Computed values

Formula; Space group; System; Functional; a_iso(¹⁷O) [MHz]; Electron–nuclear dipolar coupling constant T for ¹⁷O (A∥ = A_iso + 2T) [MHz]; Electric quadrupole interaction constant eQV_zz/h of O-17 [MHz]; Asymmetry parameter of the electric-field-gradient (EFG) tensor; Spin density integrated over the atom's Voronoi cell [electrons]; Site-projected net spin of s character (PAW sphere) [electrons]
α-quartz GeO2; P3121; Hf on Ge's site, charge +1, spin 1/2, about C1 symmetry, nucleus: O with 2 Ge at 1.75 Å, 2.91 Å from the atom with the most spin; HSE; -6.96; -3.63; -7.26; 0.69; 0.019; 0.001